First-principles data

- Pb4SnS2Se3 in R-3m: SevenNet-0 (machine-learned potential) stiffness matrix element C44 33.21 GPa, Poisson's ratio (Hill) 0.308, polycrystalline longitudinal sound velocity 3.155 km/s, polycrystalline transverse sound velocity 1.662 km/s, ΘD (elastic) 181.3 K
- Hg5S4Te in I-4m2: PET-MAD-S 1.6 (machine-learned potential) stiffness matrix element C44 19.20 GPa, Poisson's ratio (Hill) 0.381
- In₂BiGaO₆ in R3, no. 146: SevenNet-0 (machine-learned potential) stiffness matrix element C44 46.78 GPa, Γ-point frequency of the computational cell's topmost phonon branch 580.4 cm⁻¹, formation energy referenced to the R3 phases of In₃GaO₆ and Bi₃GaO₆ -2.847 meV atom⁻¹, Poisson's ratio (Hill) 0.333, polycrystalline longitudinal sound velocity 5.039 km/s, polycrystalline transverse sound velocity 2.525 km/s
- MnFeNi2 in P4mm: PET-OMat-S (machine-learned potential) stiffness matrix element C44 117.0 GPa, Poisson's ratio (Hill) 0.256, polycrystalline longitudinal sound velocity 5.244 km/s, polycrystalline transverse sound velocity 3.003 km/s, ΘD (elastic) 445.5 K
- Hg₄ZnSe₅ in R3m, no. 160: Stillinger-Weber (force field) stiffness matrix element C44 16.50 GPa, Poisson's ratio (Hill) 0.338, polycrystalline longitudinal sound velocity 3.227 km/s, polycrystalline transverse sound velocity 1.597 km/s, ΘD (elastic) 178.0 K
- Au₄Ag in R3̄m, no. 166: PET-OMat-S (machine-learned potential) stiffness matrix element C44 9.53 GPa, Poisson's ratio (Hill) 0.458, polycrystalline longitudinal sound velocity 2.882 km/s, polycrystalline transverse sound velocity 0.802 km/s, ΘD (elastic) 104.1 K
- CuAlHfTiO6 in R3: PBE stiffness matrix element C44 53.63 GPa, Γ-point frequency of the computational cell's topmost phonon branch 682.3 cm⁻¹, formation energy referenced to the R3 phases of CuAlTi₂O₆ and CuAlHf₂O₆ 12.82 meV atom⁻¹, Poisson's ratio (Hill) 0.335, polycrystalline longitudinal sound velocity 6.261 km/s, polycrystalline transverse sound velocity 3.117 km/s
- CdSe in P4/nmm, no. 129: r²SCAN+D4 stiffness matrix element C44 17.88 GPa